Calculated properties

rhombohedral SnBiSbTe4 in R3m, two-dimensional structure, layer number N = 1 / r2SCAN+rVV10 (remark: doubtful) / ionisation energy 5.09 eV
niobium (Nb), (111) surface, slab thickness = 3.8 Å / DFT (PBE) / DOS near EF (about ±0.2 eV) 1.184 states/eV per atom